compound  case  functional  remark  E − E(N on surface) [eV]
subsurface N_i in NbSi2(10-12) (Si termination)  the most weakly bound atom of an adsorbed layer of 4.9 N atoms/nm² (5 per cell), with the others left on the surface, most stable site up to 2.15 Å deep  rev-vdW-DF2  this method missed its lab check on pure metals  0.52